Calculated properties

Q: What does r2SCAN+rVV10 give for a Pt(110) contact to 1L-Bi2Se3 (remark: the sheet didn't stay whole)?
A: The unrelaxed work of adhesion is 2.219 J/m², the interfacial separation d_int is 1.934 angstrom, the work function Φ of the contact is 5.443 eV and the change in vacuum level upon adsorption of the 2D material is -0.495 eV.

Q: What does r2SCAN with HSE06 band edges give for a film of Nb2AlC on AlGaN2(0001) (remark: this method failed its lab check)?
A: The ΦBn is 2.48 eV and the ΦBp is 1.71 eV.

Q: What does r2SCAN meta-GGA give for the largely disordered CuTi/amorphous HfSiO4 interface, with 4.5 interfacial O atoms per nm² (remark: a learned potential made the glass; this method failed its lab check)?
A: The metal gate effective work function is 3.994 eV.

Task: estimate the HSE06 with spin–orbit coupling result for the Al0.0625Ga0.9375As0.3125P0.6875–AlAs0.3125P0.6875 heterointerface, (001) orientation, at the in-plane lattice constant of GaP.
Answer: CBM of AlAs0.3125P0.6875 relative to Al0.0625Ga0.9375As0.3125P0.6875 -0.553 eV, VBM of Al0.0625Ga0.9375As0.3125P0.6875 relative to AlAs0.3125P0.6875 0.551 eV, calculated bandgap of Al0.0625Ga0.9375As0.3125P0.6875 1.945 eV and calculated bandgap of AlAs0.3125P0.6875 1.942 eV

Q: What does r2SCAN+rVV10 give for the tetragonal Hf3Te2(001)/HfO2(010) (Pbca) interface?
A: The shortest nearest-neighbour distance across the interface is 3.07 angstrom and the interface dipole is -0.96 eV.

Task: estimate the r2SCAN+rVV10 result for an Au(111) coating on diamond-type C(001) (remark: this method failed its lab check).
Answer: reversible work per unit area to separate the interface into two free surfaces 2.31 J/m², adhesion energy Wad (capped at twice the metal's surface energy) 2.31 J/m² and wetting angle θ 27 degrees
Experiment gives Au on C (diamond) a work of adhesion of 0.12 J/m² (liquid metal, contact angle).

Task: estimate the r2SCAN+rVV10 result for the cubic BaNbO3(100)/orthorhombic PbZrO3(001) interface.
Answer: shortest nearest-neighbour distance across the interface 2.10 angstrom and interface dipole -0.15 eV

Q: What does r2SCAN+rVV10 give for I41/amd Sn(110) on Pnma SnS(100)?
A: The shortest nearest-neighbour distance across the interface is 3.19 angstrom and the interface dipole is 0.37 eV.

Task: estimate the r2SCAN+rVV10 result for the cubic PdAs2(111)/cubic Li2Se(111) interface (remark: this method failed a lab check: work of separation).
Answer: work per unit area to separate the interface into two free surfaces 0.90 J/m²

Task: estimate the r2SCAN+rVV10 with HSE06 band edges result for monoclinic HfTe3(001) on cubic BaZrO3(100) (remark: this method failed a lab check: a barrier's change between two metals on one substrate).
Answer: ΦBn 3.22 eV and ΦBp 1.46 eV

Task: estimate the r2SCAN+rVV10 with HSE06 band edges result for tetragonal MoO2(100) on orthorhombic BaTiO3(100) (remark: this method failed a lab check: a barrier's change between two metals on one substrate).
Answer: ΦBn 2.83 eV and ΦBp 0.68 eV

Q: What does r2SCAN+rVV10 give for the rhombohedral PtCoO2(0001)/trigonal HfSe2(0001) interface?
A: The shortest nearest-neighbour distance across the interface is 2.34 angstrom and the interface dipole is 0.13 eV.

Q: What does r2SCAN+rVV10 give for the hexagonal LaZn5(0001)/trigonal CaZn2P2(0001) interface?
A: The shortest nearest-neighbour distance across the interface is 2.46 angstrom and the interface dipole is 0.57 eV.

Task: estimate the r2SCAN+rVV10 result for a film of tetragonal Ga2AsP(100) [zincblende (110)] on cubic ZnSe(110) (remark: not checked against measurements).
Answer: VBM of Ga2AsP relative to ZnSe 0.65 eV and CBM of Ga2AsP relative to ZnSe 0.26 eV

Task: estimate the r2SCAN with hybrid band edges result for amorphous Ga0.8In0.2O1.29N0.14 on 4H-SiC (remark: a learned potential made the glass).
Answer: valence band offset (barrier for holes from 4H-SiC into Ga0.8In0.2O1.29N0.14) 2.193 eV

Q: What does r2SCAN meta-GGA give for the crystalline Re3Cr/amorphous Al2O3 interface, with 7 interfacial O atoms per nm² (remark: a learned potential made the glass; this method failed its lab check)?
A: The metal gate effective work function is 5.330 eV.

Task: estimate the r2SCAN+rVV10 result for the cubic Y2C3(110)/monoclinic SrBiO3(010) interface (remark: this method failed a lab check: work of separation).
Answer: work per unit area to separate the interface into two free surfaces 4.44 J/m²

Task: estimate the r2SCAN meta-GGA result for the Pd/amorphous Al2O3 interface (remark: a learned potential made the glass).
Answer: work function Φ of the detached electrode 4.956 eV and unrelaxed W_sep 1.016 J/m²

Q: What does r2SCAN meta-GGA give for Y-for-Ti substitution at the TiSi/Si interface, TiSi(101) ∥ Si(001) (1.69×10¹⁴/cm²) (remark: another sort of site lies lower; an idealized interface; this method failed its lab check)?
A: The Schottky barrier height for electrons, φBn is 0.38 eV and the hole Schottky barrier height is 0.40 eV.

Task: estimate the r2SCAN meta-GGA result for largely disordered HfPt on amorphous HfO2 with 4.5 O/nm² between them (remark: a learned potential made the glass).
Answer: work function Φ of the detached electrode 4.178 eV

Q: What does r2SCAN+rVV10 with dielectric-dependent hybrid r2SCAN band edges give for a film of tetragonal CuAlTe2(103) on tetragonal AgInS2(103) (remark: not checked against measurements)?
A: The VBM of CuAlTe2 relative to AgInS2 is 1.03 eV and the CBM of CuAlTe2 relative to AgInS2 is 1.50 eV.

Q: What does r2SCAN+rVV10 give for the hexagonal C(0001)/rhombohedral NiBr2(0001) interface (remark: this method failed a lab check: work of separation)?
A: The work per unit area to separate the interface into two free surfaces is 0.31 J/m².

Q: What does r2SCAN+rVV10 with HSE06 band edges give for tetragonal WSi2(001) on tetragonal Cs2HgO2(001) (remark: this method failed a lab check: a barrier's change between two metals on one substrate)?
A: The ΦBn is 2.65 eV and the ΦBp is 0.76 eV.

Q: What does HSE06 with spin–orbit coupling give for the ZnO–Mg0.3125Zn0.6875O heterointerface, (0001) orientation, at the in-plane lattice constant of GaN?
A: The CBM of Mg0.3125Zn0.6875O relative to ZnO is 0.417 eV, the calculated bandgap of ZnO is 2.459 eV and the calculated bandgap of Mg0.3125Zn0.6875O is 3.141 eV.

Task: estimate the r2SCAN+rVV10 result for the cubic ScF3(110)/cubic CdO(100) interface.
Answer: work per unit area to separate the interface into two free surfaces 0.95 J/m², shortest nearest-neighbour distance across the interface 2.14 angstrom and interface dipole 3.55 eV

Task: estimate the r2SCAN meta-GGA result for C_Ge at the NiGe(101)/Ge(111) interface (0.9×10¹⁴/cm²) (remark: another sort of site lies lower; an idealized interface; this method failed its lab check).
Answer: solute segregation energy ΔE_seg referenced to a bulk-like site in Ge -0.42 eV and dopant energy at the interface relative to that in bulk NiGe -0.56 eV

Q: What does r2SCAN+rVV10 give for the cubic GaSb(110)/rhombohedral GeTe(11-20) interface?
A: The work per unit area to separate the interface into two free surfaces is 0.88 J/m², the shortest nearest-neighbour distance across the interface is 2.72 angstrom and the interface dipole is -0.19 eV.

Task: estimate the r2SCAN with HSE06 band edges result for a film of Zr5Ge3 on AlP(001) (remark: this method failed its lab check).
Answer: ΦBn 0.53 eV and ΦBp 1.73 eV

Q: What does r2SCAN meta-GGA give for a film of YGe on 4H-SiC(000-1)?
A: The areal energy density of the interface is 1.64 J/m².

Q: What does r2SCAN with HSE06 band edges give for VPt on CdZnTe2(001) (remark: this method failed its lab check)?
A: The ΦBn is 0.84 eV and the ΦBp is 0.64 eV.

Q: What does r2SCAN+rVV10 give for the hexagonal Ti2AlC(0001)/cubic Dy2O3(110) interface?
A: The shortest nearest-neighbour distance across the interface is 2.01 angstrom and the interface dipole is 3.35 eV.

Task: estimate the r2SCAN meta-GGA result for a film of YNi on β-Ga2O3(100).
Answer: areal energy density of the interface -3.79 J/m²